DFT results

With r²SCAN, we obtain for Pca21 Y:ZrO₂ (12.5% Y on the cation sublattice, 3.12% compensating V_O on the O sublattice, dopants filling adjacent (001) cation planes in sequence) (no applied stress, Zr₂₈Y₄O₆₂ model cell, single-domain crystal, axis convention: 1 the longest axis, 3 parallel to P on the fluorite-referenced branch) (remark: not checked against measurements; the polar phase is strongly distorted; functionals disagree widely) a piezoelectric coefficient e33 of 0.47 C/m2.
With PBEsol, we obtain for polar o-ZrO₂ with 6.25% of the cations replaced by Al and 1.56% of the O sites left vacant as compensation (film orientation (001), biaxial strain +1%, alloy model: one Zr₃₀Al₂O₆₃ SQS, domain state: single, tensor axes: 1 = long axis, 3 = P direction from the fluorite reference) (remark: not checked against measurements) a piezoelectric coefficient e33 of -1.41 C/m2, a piezoelectric coefficient e31 of -1.37 C/m2, a piezoelectric coefficient e32 of -1.79 C/m2, a piezoelectric coefficient e15 of -0.24 C/m2 and a piezoelectric coefficient e24 of 1.08 C/m2.
Calculations on wz-AlN:Mg,Hf with 8.33% Mg and 8.33% Hf as percentages of all cation sites ((0001) growth plane, -3% biaxial strain, one quasi-random Al₄₀Mg₄Hf₄N₄₈ simulation cell, free of domain walls) with LDA (remark: not checked against measurements) yield a piezoelectric coefficient e33 of 1.42 C/m2, a piezoelectric coefficient e31 of -0.85 C/m2, a piezoelectric coefficient e15 of -0.59 C/m2 and a piezoelectric stress constant e31,f of a clamped thin film of -1.34 C/m2.
With PBEsol, we obtain for In-substituted wurtzite AlN (8.33% of all cation sites) with neighboring c-plane cation layers filled one by one (σ = 0, Al₄₄In₄N₄₈ supercell, monodomain) (remark: not checked against measurements) a piezoelectric coefficient e33 of 1.48 C/m2, a piezoelectric coefficient e31 of -0.62 C/m2, a piezoelectric coefficient e15 of -0.37 C/m2 and a piezoelectric stress constant e31,f of a clamped thin film of -1.07 C/m2.
Calculations on polar o-Hf₀.₅Zr₀.₅O₂ with 12.5% of the cations replaced by La and 3.12% of the O sites left vacant as compensation (fully relaxed (zero stress), one Hf₁₄Zr₁₄La₄O₆₂ SQS realization, single ferroelectric domain, Voigt axes 1 ∥ long lattice vector and 3 ∥ P counted from fluorite) with r²SCAN (remark: not checked against measurements; functionals disagree widely) yield a piezoelectric coefficient e33 of -0.26 C/m2.
Calculations on polar o-ZrO₂ with 9.38% of the cations replaced by Pb and 4.69% of the O sites left vacant as compensation (fully relaxed (zero stress), one Zr₂₉Pb₃O₆₁ SQS realization, single ferroelectric domain, Voigt axes 1 ∥ long lattice vector and 3 ∥ P counted from fluorite) with HSE06 (remark: not checked against measurements) yield a piezoelectric coefficient e33 of -1.71 C/m2, a piezoelectric coefficient e31 of -1.71 C/m2, a piezoelectric coefficient e32 of -2.81 C/m2, a piezoelectric coefficient e15 of -0.46 C/m2 and a piezoelectric coefficient e24 of 0.50 C/m2.
Calculations on polar o-ZrO₂ with 3.12% of the cations replaced by Mg and 1.56% of the O sites left vacant as compensation (film orientation (001), biaxial strain -2%, alloy model: one Zr₃₁MgO₆₃ SQS, domain state: single, tensor axes: 1 = long axis, 3 = P direction from the fluorite reference) with r2SCAN+rVV10 (remark: not checked against measurements; functionals disagree widely) yield a piezoelectric coefficient e33 of -0.74 C/m2.
Calculations on polar orthorhombic (Pca21) HfO2 with Ca on 6.25% of the cation sites and compensating vacancies on 3.12% of the O sites ((111) film at -2% biaxial strain, one quasi-random Hf30Ca2O62 cell, single domain, axis 1 the long one and 3 along the polarization as counted from fluorite) with PBEsol (remark: not checked against measurements) yield a piezoelectric coefficient e33 of -1.50 C/m2, a piezoelectric coefficient e31 of -0.83 C/m2, a piezoelectric coefficient e32 of -1.52 C/m2, a piezoelectric coefficient e15 of -0.15 C/m2 and a piezoelectric coefficient e24 of 0.59 C/m2.
With PBEsol, we obtain for w-GaN:Sc with Sc at 25% of cation sites ((0001) growth plane, -1% biaxial strain, one quasi-random Ga₃₆Sc₁₂N₄₈ simulation cell, free of domain walls) (remark: not checked against measurements) a piezoelectric coefficient e33 of 1.19 C/m2, a piezoelectric coefficient e31 of -0.57 C/m2, a piezoelectric coefficient e15 of -0.32 C/m2 and a piezoelectric stress constant e31,f of a clamped thin film of -1.08 C/m2.
With HSE06, we obtain for polar o-Hf₀.₅Zr₀.₅O₂ with 18.8% of the cations replaced by Gd and 4.69% of the O sites left vacant as compensation (fully relaxed (zero stress), one Hf₁₃Zr₁₃Gd₆O₆₁ SQS realization, single ferroelectric domain, Voigt axes 1 ∥ long lattice vector and 3 ∥ P counted from fluorite) (remark: not checked against measurements; the polar phase is strongly distorted; a more distorted form of the stress-free polar phase is lower) a piezoelectric coefficient e33 of -0.39 C/m2, a piezoelectric coefficient e31 of -0.15 C/m2, a piezoelectric coefficient e32 of -0.44 C/m2, a piezoelectric coefficient e15 of -0.01 C/m2 and a piezoelectric coefficient e24 of 0.54 C/m2.
With HSE06, we obtain for w-GaN:B with B at 12.5% of cation sites (cell and ions relaxed to zero stress, one Ga₄₂B₆N₄₈ SQS cell, single ferroelectric domain) (remark: not checked against measurements; functionals disagree widely) a piezoelectric coefficient e33 of 0.38 C/m2.
With LDA, we obtain for w-AlN:La with La at 8.33% of cation sites ((0001) growth plane, -2% biaxial strain, one quasi-random Al₄₄La₄N₄₈ simulation cell, free of domain walls) (remark: not checked against measurements) a piezoelectric coefficient e33 of 1.32 C/m2, a piezoelectric coefficient e31 of -0.73 C/m2, a piezoelectric coefficient e15 of -0.65 C/m2 and a piezoelectric stress constant e31,f of a clamped thin film of -1.16 C/m2.
Calculations on polar orthorhombic (Pca21) Hf0.5Zr0.5O2 with Sr on 6.25% of the cation sites and compensating vacancies on 3.12% of the O sites ((001) film at -2% biaxial strain, one quasi-random Hf15Zr15Sr2O62 cell, single domain, axis 1 the long one and 3 along the polarization as counted from fluorite) with r2SCAN+rVV10 (remark: not checked against measurements; functionals disagree widely) yield a piezoelectric coefficient e33 of -1.06 C/m2.
With r2SCAN+rVV10, we obtain for wz-AlN:Zn,Ge with 12.5% Zn and 12.5% Ge as percentages of all cation sites (cell and ions relaxed to zero stress, one Al₃₆Zn₆Ge₆N₄₈ SQS cell, single ferroelectric domain) (remark: not checked against measurements) a piezoelectric coefficient e33 of 1.22 C/m2, a piezoelectric coefficient e31 of -0.54 C/m2, a piezoelectric coefficient e15 of -0.33 C/m2 and a piezoelectric stress constant e31,f of a clamped thin film of -0.87 C/m2.
Calculations on wz-AlN:Zn,Si with 16.7% Zn and 16.7% Si as percentages of all cation sites ((0001) growth plane, -3% biaxial strain, one quasi-random Al₃₂Zn₈Si₈N₄₈ simulation cell, free of domain walls) with r²SCAN (remark: not checked against measurements) yield a piezoelectric coefficient e33 of 0.70 C/m2, a piezoelectric coefficient e31 of -0.72 C/m2, a piezoelectric coefficient e15 of -0.51 C/m2 and a piezoelectric stress constant e31,f of a clamped thin film of -0.89 C/m2.
Calculations on wz-Al₀.₇₅Sc₀.₂₅N with Si and compensating vacancies on 18.8% and 6.25% of the cation lattice sites, respectively (cell and ions relaxed to zero stress, one Al₂₄Sc₁₂Si₉N₄₈ SQS cell, single ferroelectric domain) with r²SCAN (remark: not checked against measurements) yield a piezoelectric coefficient e33 of 2.67 C/m2, a piezoelectric coefficient e31 of -0.68 C/m2, a piezoelectric coefficient e15 of -0.18 C/m2 and a piezoelectric stress constant e31,f of a clamped thin film of -2.11 C/m2.
Calculations on wz-GaN:Zn,Zr with 4.17% Zn and 4.17% Zr as percentages of all cation sites (cell and ions relaxed to zero stress, one Ga₄₄Zn₂Zr₂N₄₈ SQS cell, single ferroelectric domain) with LDA (remark: not checked against measurements) yield a piezoelectric coefficient e33 of 0.94 C/m2, a piezoelectric coefficient e31 of -0.48 C/m2, a piezoelectric coefficient e15 of -0.32 C/m2 and a piezoelectric stress constant e31,f of a clamped thin film of -0.75 C/m2.
Calculations on polar orthorhombic (Pca21) ZrO2 with Ba on 9.38% of the cation sites and compensating vacancies on 4.69% of the O sites (stress-free, one quasi-random Zr29Ba3O61 cell, single domain, axis 1 the long one and 3 along the polarization as counted from fluorite) with r2SCAN+rVV10 (remark: not checked against measurements; the polar phase is strongly distorted) yield a piezoelectric coefficient e33 of -1.03 C/m2, a piezoelectric coefficient e31 of -0.04 C/m2, a piezoelectric coefficient e32 of -1.18 C/m2, a piezoelectric coefficient e15 of 0.24 C/m2 and a piezoelectric coefficient e24 of 0.43 C/m2.
With r2SCAN+rVV10, we obtain for wz-GaN:Sr,Hf with 12.5% Sr and 12.5% Hf as percentages of all cation sites (cell and ions relaxed to zero stress, one Ga₃₆Sr₆Hf₆N₄₈ SQS cell, single ferroelectric domain) (remark: not checked against measurements) a piezoelectric coefficient e33 of 0.94 C/m2, a piezoelectric coefficient e31 of -0.44 C/m2, a piezoelectric coefficient e15 of -0.30 C/m2 and a piezoelectric stress constant e31,f of a clamped thin film of -0.83 C/m2.
With PBEsol, we obtain for polar orthorhombic (Pca21) HfO2 with Sr on 3.12% of the cation sites and compensating vacancies on 1.56% of the O sites ((001) film at 0% biaxial strain, one quasi-random Hf31SrO63 cell, single domain, axis 1 the long one and 3 along the polarization as counted from fluorite) (remark: not checked against measurements) a piezoelectric coefficient e33 of -1.32 C/m2, a piezoelectric coefficient e31 of -1.43 C/m2, a piezoelectric coefficient e32 of -1.48 C/m2, a piezoelectric coefficient e15 of -0.23 C/m2 and a piezoelectric coefficient e24 of 0.59 C/m2.
With LDA, we obtain for w-Al₀.₈₃Sc₀.₁₇N:Y with Y at 2.08% of cation sites (cell and ions relaxed to zero stress, one Al₃₉Sc₈YN₄₈ SQS cell, single ferroelectric domain) (remark: not checked against measurements) a piezoelectric coefficient e33 of 2.14 C/m2, a piezoelectric coefficient e31 of -0.74 C/m2, a piezoelectric coefficient e15 of -0.35 C/m2 and a piezoelectric stress constant e31,f of a clamped thin film of -1.81 C/m2.
Calculations on polar orthorhombic (Pca21) HfO2 with Gd on 6.25% of the cation sites and compensating vacancies on 1.56% of the O sites ((111) film at -3% biaxial strain, one quasi-random Hf30Gd2O63 cell, single domain, axis 1 the long one and 3 along the polarization as counted from fluorite) with r²SCAN (remark: not checked against measurements) yield a piezoelectric coefficient e33 of -1.78 C/m2, a piezoelectric coefficient e31 of -1.00 C/m2, a piezoelectric coefficient e32 of -1.59 C/m2, a piezoelectric coefficient e15 of -0.16 C/m2 and a piezoelectric coefficient e24 of 0.78 C/m2.
With LDA, we obtain for orthorhombic Pca2₁ Hf₀.₅Zr₀.₅O₂ (film orientation (111), biaxial strain +2%, alloy model: one Hf₁₆Zr₁₆O₆₄ SQS, domain state: single, tensor axes: 1 = long axis, 3 = P direction from the fluorite reference) (remark: not checked against measurements) a piezoelectric coefficient e33 of -1.47 C/m2, a piezoelectric coefficient e31 of -1.81 C/m2, a piezoelectric coefficient e32 of -1.63 C/m2, a piezoelectric coefficient e15 of -0.29 C/m2 and a piezoelectric coefficient e24 of 0.78 C/m2.
Calculations on w-ZnO:Mg with Mg at 50% of cation sites ((0001) growth plane, -1% biaxial strain, one quasi-random Zn₂₄Mg₂₄O₄₈ simulation cell, free of domain walls) with PBEsol (remark: not checked against measurements) yield a piezoelectric coefficient e33 of 1.31 C/m2, a piezoelectric coefficient e31 of -0.68 C/m2, a piezoelectric coefficient e15 of -0.50 C/m2 and a piezoelectric stress constant e31,f of a clamped thin film of -1.35 C/m2.